{"compound": "ZrNbMo2N4", "space_group": "P-3m1", "method": "MACE-MPA-0 (machine-learned potential)", "lowest zone-centre optic mode frequency (negative when imaginary) [cm^-1]": -59.26}
{"compound": "AuCu3-type YSn3", "space_group": "Pm-3m", "method": "LDA", "lowest zone-centre optic mode frequency (negative when imaginary) [cm^-1]": 75.76}
{"compound": "intermetallic MgCo2Pd9", "space_group": "I4/mmm", "method": "PET-OMat-S (machine-learned potential)", "lowest zone-centre optic mode frequency (negative when imaginary) [cm^-1]": 59.25}
{"compound": "BaPbHf2O6 (barium lead hafnium oxide)", "space_group": "Pmm2", "method": "PBEsol", "lowest zone-centre optic mode frequency (negative when imaginary) [cm^-1]": 35.26, "mean electronic dielectric constant ε∞": 5.329, "direction-averaged n(0)": 2.309}
{"compound": "intermetallic ZrGaMg2", "space_group": "I4/mmm", "method": "PET-OMAD-S (machine-learned potential)", "lowest zone-centre optic mode frequency (negative when imaginary) [cm^-1]": 65.97}
{"compound": "Sc2PdSi2 (scandium palladium silicide)", "space_group": "C2/m", "method": "PET-OMAD-S (machine-learned potential)", "lowest zone-centre optic mode frequency (negative when imaginary) [cm^-1]": 92.49}
{"compound": "Se1 Si1 Zn1", "space_group": "P3m1", "method": "PBEsol", "lowest zone-centre optic mode frequency (negative when imaginary) [cm^-1]": 91.83}
{"compound": "As2 Cl1 Ho1 O4", "space_group": "P4/mmm", "method": "SevenNet-0 (machine-learned potential)", "lowest zone-centre optic mode frequency (negative when imaginary) [cm^-1]": -248.5}